Computed values

Within HSE06+D3(BJ), Ta3TeI7 (P63mc) (remark: doubtful) is found to have a hole effective mass m_h* harmonically averaged over directions of 2.914 m_e.
An atomically thin sheet of Hf1 S2 (R-3m, #166) (2 monolayers) was studied in MGGAC, where its hole effective mass m_h* harmonically averaged over directions equals 0.290 m_e.
Within DFT-LDA, Ag2 Ge1 S4 Si1 (Pmn21, #31) is found to have a hole effective mass m_h* harmonically averaged over directions of 0.505 m_e.
A sheet of 2H-WS2 (P63/mmc) (3 layers) was studied in r2SCAN+rVV10, where its hole effective mass m_h* harmonically averaged over directions equals 0.735 m_e.
Within r2SCAN meta-GGA, Cu4 O4 Sc2 Se3 Te1 Y2 (I4mm, #107) (remark: doubtful) is found to have a hole effective mass m_h* harmonically averaged over directions of 0.636 m_e.
SrGeSe3 (C2/m) was studied in r2SCAN+D3(BJ), where its hole effective mass m_h* harmonically averaged over directions equals 0.792 m_e.
Ge4 Li4 Lu1 Pt4 Y3 (P-43m, #215) was studied in r2SCAN meta-GGA (remark: doubtful: the cell isn't fully relaxed), where its hole effective mass m_h* harmonically averaged over directions equals 0.207 m_e and its mixing enthalpy with respect to F-43m LiLuPtGe and F-43m LiYPtGe equals -0.064 meV per atom.
Bi2 Mg1 Te4 (R-3m, #166) was studied in r2SCAN+rVV10, where its hole effective mass m_h* harmonically averaged over directions equals 0.357 m_e.